* freestanding (111) membrane of 5 cation layers taken from the rhombohedral R3 polymorph of HfO2, indexed on a 5.1 × 5.1 × 5.1 Å cell, with 2 × (O replaced by 2 F) on each face per 44 Å² cell, faces named by its polarization as cut: PBEsol on r²SCAN+rVV10 geometries (remark: not checked against measurements) relative energy of the parent bulk polymorph, referenced to bulk monoclinic P21/c 192.5 meV per cation